We ran DFT (PBEsol) on the (001) facet of Bi2Ca (Cmcm, orthorhombic) (film thickness 4.5 Å) and found that its surface energy σ is 0.58 J/m^2.
We ran rigid-ion Morse (force field) on the (010) facet of monoclinic zirconium(IV) oxide (film thickness 7.8 Å) and found that its surface energy σ is 3.83 J/m^2. In the lab, ZrO2 (monoclinic, P21/c) shows a mean surface energy of 2.9 J/m² (surface enthalpy, hydrated surface, averaged over facets, calorimetry on nanoparticles).